Simulation summary

Crystal & Space group & Case & Theory & Remark & Result \\
\hline
HfZrO$_4$ (HZO) & I$\bar{4}$m2, no. 119 & - & PBEsol+U & doubtful & m$_h$* (harmonic average over directions) 1.886 m_0 \\
Na$_2$TaNbO$_6$ & R3, no. 146 & - & PBE & doubtful & m$_h$* (harmonic average over directions) 3.384 m_0 \\
Sn$_4$Ge$_4$SSe$_5$Te$_2$ & Pm, no. 6 & - & rev-vdW-DF2 & - & m$_h$* (harmonic average over directions) 0.404 m_0 \\
Li4Cu3AgS4 & I-42m & - & PBEsol & doubtful: the gap is so narrow that the bands may be inverted & m$_h$* (harmonic average over directions) 0.199 m_0 \\
BiSbS$_3$ & Cm, no. 8 & - & GLLB-SC & - & m$_h$* (harmonic average over directions) 1.100 m_0 \\
rock-salt RbCl & Fm-3m & - & PBEsol & doubtful & m$_h$* (harmonic average over directions) 1.638 m_0 \\
WMoS$_2$Se$_2$ & Cm, no. 8 & two-dimensional structure, thickness of 2 layers & r2SCAN+D3(BJ) & - & m$_h$* (harmonic average over directions) 1.187 m_0 \\
ScInGa$_2$O$_6$ & P$\bar{3}$m1, no. 164 & - & PBE & - & m$_h$* (harmonic average over directions) 2.117 m_0 \\
double perovskite Ba$_2$LiReO$_6$ & - & - & r2SCAN & doubtful & m$_h$* (harmonic average over directions) 2.233 m_0 \\
ZrNCl (zirconium nitride chloride) & R$\bar{3}$m, no. 166 & two-dimensional structure, thickness of 2 layers & LDA & - & m$_h$* (harmonic average over directions) 1.571 m_0 \\
Sn4HfGe3N8 & Pm & - & mBJ & - & m$_h$* (harmonic average over directions) 0.552 m_0 \\
GeSn$_4$SiN$_8$ & Pm, no. 6 & - & PBE & doubtful & m$_h$* (harmonic average over directions) 7.767 m_0 \\
ScGaAl$_6$N$_8$ & P1, no. 1 & - & LDA & - & m$_h$* (harmonic average over directions) 1.998 m_0; excess enthalpy over a mechanical mixture of Cm GaAl$_3$N$_4$ and Cm ScAl$_3$N$_4$ 6.716 meV/atom \\
InGaAl₆As₈ & P1 & - & PBEsol & - & m$_h$* (harmonic average over directions) 0.191 m_0; excess enthalpy over a mechanical mixture of Cc GaAl$_3$As$_4$ and Cc InAl$_3$As$_4$ 1.498 meV/atom \\
Hf$_4$ZrSe$_{10}$ & C2/m, no. 12 & two-dimensional structure, thickness of 2 layers & r2SCAN+D3(BJ) & - & m$_h$* (harmonic average over directions) 0.199 m_0 \\
Ga$_2$AlInO$_6$ & Cm, no. 8 & - & PBEsol+D3(BJ) & doubtful & m$_h$* (harmonic average over directions) 3.712 m_0 \\
Hf$_3$S$_5$Se & R3, no. 146 & two-dimensional structure, thickness 1 layer & PBEsol & - & m$_h$* (harmonic average over directions) 0.234 m_0 \\
ZnSn$_3$O$_4$ & I4mm, no. 107 & - & GLLB-SC & - & m$_h$* (harmonic average over directions) 1.010 m_0 \\
SnPtS$_2$Se$_2$ & C2/m, no. 12 & - & r2SCAN+rVV10 & - & m$_h$* (harmonic average over directions) 0.365 m_0 \\
Zn$_3$CdS$_2$Se$_2$ & Fmm2, no. 42 & - & PBE+D3(BJ)+U & - & m$_h$* (harmonic average over directions) 0.312 m_0 \\
SiGe$_2$N$_4$ & P2$_1$/m, no. 11 & - & LDA & - & m$_h$* (harmonic average over directions) 1.220 m_0 \\
ScF$_3$ (scandium fluoride) & Pm$\bar{3}$m, no. 221 & - & PBEsol & doubtful & m$_h$* (harmonic average over directions) 3.374 m_0 \\
GeSnSi$_2$O$_8$ & Pmmm, no. 47 & - & PBE & - & m$_h$* (harmonic average over directions) 1.535 m_0; excess enthalpy over a mechanical mixture of Pmmm GeSi$_3$O$_8$ and Pmmm GeSn$_3$O$_8$ 120.1 meV/atom \\
Sb$_4$Se$_3$Te$_3$ & C2/m, no. 12 & - & PBE & doubtful: the gap is so narrow that the bands may be inverted & m$_h$* (harmonic average over directions) 0.230 m_0 \\